Calculated properties

DFT (r2SCAN) predicts that gamma-cobalt orthosilicate (biaxial ε∥ = +0.8%, (110) plane) has a density of states N(E) averaged over approximately EF ± 0.4 eV of 0.553 states/eV per atom, a spin polarisation near the Fermi level of -99.93 % and a largest local spin magnetic moment μ_spin of 2.683 μB. As measured, unstrained Co2SiO4 (olivine, Pnma) has an ordered moment of 3.86 μB (single crystal, for Co, 2.5 K, Co1 site (0,0,0), total moment, single-crystal neutron diffraction). r2SCAN+SOC gives Hg3Cd3STe5 (Pmmm) a density of states N(E) averaged over approximately EF ± 0.4 eV of 0.320 states/eV per atom. DFT-PBEsol predicts that Hf₃Nb₅C₂N₆ (Amm2) has a density of states N(E) averaged over approximately EF ± 0.4 eV of 0.334 states/eV per atom. DFT (LDA) predicts that Fe3Co4PtPd4 (Pmm2) (on the lattice of Fe3Co4PtNi4) has a density of states N(E) averaged over approximately EF ± 0.4 eV of 1.119 states/eV per atom, a spin polarisation near the Fermi level of 0.14 % and a largest local spin magnetic moment μ_spin of 2.571 μB. DFT-PBEsol predicts that Li₃Ag₃F₅Br (P3m1) has a density of states N(E) averaged over approximately EF ± 0.4 eV of 0.083 states/eV per atom. DFT-PBEsol predicts that Al4HfC4 (P-3m1) has a density of states N(E) averaged over approximately EF ± 0.4 eV of 0.109 states/eV per atom. PBE+D3(BJ) gives Hf₅S₆Se₂Te₂ (Cm) (uniaxially strained by +1% along [100]) (remark: doubtful) a density of states N(E) averaged over approximately EF ± 0.4 eV of 0.131 states/eV per atom. DFT-PBEsol predicts that Fe (iron) (I4/mmm) (uniaxially strained by +2.4% along [001]) has a density of states N(E) averaged over approximately EF ± 0.4 eV of 1.224 states/eV per atom, a highest zone-center phonon frequency of the computed cell of 277.8 cm-1, a largest local spin magnetic moment μ_spin of 1.516 μB, a total energy per atom referenced to zero strain of 2.320 meV per atom and an axial stress under uniaxial loading (tensile positive) of 5.114 GPa. Measurements on unstrained Fe (γ (fcc)) find an ordered moment of 0.7 μB (for Fe, precipitates in fcc copper, 1.5-4.6 K, neutron diffraction). DFT-PBEsol predicts that WTiRu₂O₈ (P2/m) has a density of states N(E) averaged over approximately EF ± 0.4 eV of 0.520 states/eV per atom. DFT-PBEsol predicts that AlBAs₂ (Cm) has a density of states N(E) averaged over approximately EF ± 0.4 eV of 0.153 states/eV per atom. DFT-PBE predicts that Al4TiC4 (P-3m1) (+3% uniaxial strain along [1-100], other dimensions held) has a density of states N(E) averaged over approximately EF ± 0.4 eV of 0.151 states/eV per atom, a total energy per atom referenced to zero strain of 9.944 meV per atom and an axial stress under uniaxial loading (tensile positive) of 9.501 GPa. DFT-PBE predicts that ordered Hf₀.₁₂₅Ti₀.₈₇₅Si (Pm) has a density of states N(E) averaged over approximately EF ± 0.4 eV of 0.404 states/eV per atom.